Crystal & System & Theory & Remark & Log10 of the net rate per site in s⁻¹, ignoring competing reactions (150 °C) & Log10 of the net rate per site in s⁻¹, ignoring competing reactions (250 °C) & Log10 of the net rate per site in s⁻¹, ignoring competing reactions (350 °C) \\
\hline
a-HfO2 with an OH site density of 6.7 sites/nm² & reaction [C7H7N]H* + Hf(NMe2)4 → [C7H7N]Hf(NMe2)3* + HNMe2 (Hf(NMe2)4 = tetrakis(dimethylamido)hafnium) at a full inhibitor layer of p-toluidine (bound by toluidine + OH* → C7H8N* + H2O; 4.2 per nm²), less one molecule per cell,, at a gas pressure of 10 Pa, in a 1.19 nm² simulation cell & transition-state theory on rev-vdW-DF2//r2SCAN+rVV10 & not checked against measurements; an unconfirmed saddle; one patch of a glass that a learned potential made; other bonds change too; with estimated vibrations & -23.0 & -19.8 & -17.6 \\
methylated amorphous SiO2 as a model for SiOCH, with 2.8 Si–CH3 nm⁻² and 1.4 OH nm⁻² & reaction Ru(PhEt)(Et-chd) → Ru(PhEt)* + Et-chd (Ru(PhEt)(Et-chd) = (1-ethyl-1,4-cyclohexadiene)(ethylbenzene)ruthenium) at a full inhibitor layer of (dimethylamino)trimethylsilane (bound by SiMe3(NMe2) + H* → SiC3H9* + C2H7N; 0.7 per nm²), at a gas pressure of 10 Pa, in a 1.45 nm² simulation cell & transition-state theory on HSE06-D3(BJ)//r2SCAN+rVV10 & not checked against measurements; crowded by its periodic images; no saddle was found; one patch of a glass that a learned potential made; the products lie above the transition state; the slab may have a lower form; with estimated vibrations & -33.0 & -25.9 & -21.0 \\